Compound  Space group  Theory  Tc (isotropic Migdal–Eliashberg) [K]
NaSn2Sb2  R-3m  isotropic Eliashberg theory in PBEsol  3.6